| Formula | Space group | System | Functional | Remark | Result |
|---|---|---|---|---|---|
| V₂RuTiN₄ | No. 156 | - | HSE06 | - | ΔEf -0.79 eV per atom |
| BaTiV2O8 | P-3m1 | - | PET-OMAD-S (machine-learned potential) | - | compression modulus 73 GPa |
| RuV₅ | No. 65 | -1.5% biaxial strain in the (100) plane | PET-OMAD-S (machine-learned potential) | - | V/N 12.7 Å3/atom |
| HfBiCuS₄ | No. 74 | - | r2SCAN | - | frequency of the lowest Γ-point optical mode (negative values denote imaginary frequencies) 40.41 1/cm |
| Ta2AlC MAX phase | P63/mmc | - | PET-OMat-S (machine-learned potential) | - | frequency of the lowest Γ-point optical mode (negative values denote imaginary frequencies) 58.46 1/cm |
| ZnMg₂P₂ | No. 156 | - | PBEsol | - | ΔEf -0.52 eV per atom |
| BaRhAg2 | R3m | - | PBEsol | without LO-TO splitting | highest optical phonon frequency at Γ 193 1/cm |
| Ti₂WHfSi₄ | No. 6 | on the lattice of HfZrTi2Si4 | PBEsol | - | D(E) averaged from about 0.2 eV below to about 0.2 eV above EF 0.555 states/eV per atom |